Simulation summary

methylated amorphous SiO2 with 2.8 × 10¹⁴ Si-CH3/cm² and 1.4 × 10¹⁴ OH/cm² (SiOCH model), trichloro(propyl)silane adsorbed, 1.45 nm² slab cell, gas phase at 10 Pa | transition-state theory on r2SCAN+rVV10 (remark: not checked against measurements; one patch of a glass that a learned potential made; the slab may have a lower form) | log10 of the equilibrium fractional coverage by the intact molecule, ignoring reactions (250 °C) -8.0